## ZrTiNi2Si2 (R3m)
LAK results
calculated bandgap energy: 0.93 eV

## titanium(III) oxyfluoride (P41212)
HSE03 results
magnetic moment per atom: 0.33 μ_B/atom

## AgAuGeO2 (C2/c)
SevenNet-0 (machine-learned potential) results
remark: doubtful: it relaxed to a cell whose proportions differ from the given one's by over 8%
bulk modulus B: 38 GPa

## Mg6CuGa (Amm2), +2.25% shear strain between [100] and [010]
DFT-r2SCAN results
remark: doubtful: the k-mesh, or the interpolation on it, may be too coarse
N(E) within ~0.2 eV of E_F: 0.266 states/eV per atom

## Mn2Ir4InAl (P4/mmm)
DFT-r2SCAN results
N(E) within ~0.2 eV of E_F: 0.521 states/eV per atom
degree of spin polarisation around E_F: 80.98 %
G_VRH: 97.89 GPa
VRH Young's modulus: 255.7 GPa
single-crystal elastic constant C11: 370.7 GPa
single-crystal elastic constant C12: 100.5 GPa

## Sc5Ge3 (P63/mcm), (0001) in-plane biaxial strain of +1.5%
DFT-r2SCAN results
energy relative to the unstrained structure: 6.704 meV atom⁻¹
mean biaxial stress (tension positive): 3.461 GPa

## ordered IrAl0.5In0.5O4 (P-1)
PET-OMat-S (machine-learned potential) results
average volume per atom: 11.1 Å3/atom

## La3B2C2N2 (C2/m), +1% biaxial strain in the (100) plane
WC results
N(E) within ~0.2 eV of E_F: 0.230 states/eV per atom

## Ni9GeSb2 (P4/mmm), -3% strain applied along the [001] axis
PET-OMat-S (machine-learned potential) results
energy relative to the unstrained structure: 5.102 meV atom⁻¹
uniaxial stress σ (positive in tension): -4.300 GPa

## Zn3InAlTe6 (R3)
PET-OMat-S (machine-learned potential) results
G_VRH: 17.31 GPa
VRH Young's modulus: 43.39 GPa
single-crystal elastic constant C11: 52.28 GPa
single-crystal elastic constant C12: 20.40 GPa
single-crystal elastic constant C13: 12.51 GPa
single-crystal elastic constant C33: 68.90 GPa

## Ga4NAs3 (P3m1)
DFT-PBEsol results
average volume per atom: 19.7 Å3/atom

## Mo2ReSnS8 (Pm)
BEEF-vdW results
calculated bandgap energy: 0.00 eV

## Ba6Zn2CdIn3 (Immm)
DFT-r2SCAN results
mass per unit volume: 5.249 g/cm³
mean nearest-neighbor separation: 3.625 angstrom
average Cd-site bond length (8 nearest neighbors): 3.679 angstrom

## MgSc2GeO6 (P-6m2)
RPA@r2SCAN results
enthalpy of formation: -2.96 eV/atom

## MnPd5Sb (P4/mmm)
DFT (LDA) results
orbital moment of the most magnetic element: 0.026 μB
ν_H: 0.337
longitudinal sound velocity v_l (polycrystalline): 4.997 km s⁻¹
speed of sound (shear waves, polycrystal): 2.479 km s⁻¹
Debye temperature (elastic): 330.7 K

## ordered Mg0.5Zn0.5Ag (P4/mmm)
WC results
calculated bandgap energy: 0.00 eV

## V2O (P-3m1)
DFT-HSE06 results
calculated bandgap energy: 0.00 eV

## LaZrPt2Ge2 (P-3m1), lattice parameters set to LaZrNi2Ge2 values
DFT-PBEsol results
calculated bandgap energy: 0.00 eV

## HfTiMo2N2 (Pm), +4.5% shear strain between [001] and [010]
MACE-MPA-0 (machine-learned potential) results
energy relative to the unstrained structure: 7.077 meV atom⁻¹
shear stress component: 3.983 GPa

## ordered Cs0.5Rb0.5F2 (P4/mmm)
PET-MAD-S 1.6 (machine-learned potential) results
relative energy vs. Cmmm ordering: 1.200 meV atom⁻¹

## VNi7 (Fm-3m), (001) in-plane biaxial strain of +1%
MEAM (force field) results
energy relative to the unstrained structure: 1.794 meV atom⁻¹
mean biaxial stress (tension positive): 2.519 GPa

## Sr2CaBi2 (Cmc21)
DFT-r2SCAN results
remark: doubtful: it relaxed to a cell whose proportions differ from the given one's by over 8%
G_VRH: 14.24 GPa
VRH Young's modulus: 35.91 GPa
ν_H: 0.261
longitudinal sound velocity v_l (polycrystalline): 2.877 km s⁻¹
speed of sound (shear waves, polycrystal): 1.636 km s⁻¹

## TiIr2 (Pnma)
DFT (LDA) results
N(E) within ~0.4 eV of E_F: 0.661 states/eV per atom

## cubic titanium dioxide (Fm-3m)
DFT-PBEsol results
bulk modulus B: 270 GPa
experiment: TiO2 (tetragonal): bulk modulus = 206 GPa (293 K, polycrystal average from single-crystal data)